First-principles data

PBEsol gives the band of the bend of OH bonded to Si (mixed with the motion of the slab's own bonds; the higher in wavenumber of 2 such; one mode per cell) at the reacting site before the step O-H* + SiPh(OMe)3 → O-SiPh(OMe)2* + MeOH on a-SiO2 surface at a coverage of 4.1 OH/nm² (computational cell 1.5 nm² in area) (remark: not checked against measurements; one small patch, and a learned potential made the glass; less sure, as it couples to atoms that were held) an IIR per cell (E ⊥ surface) of 76 km/mol.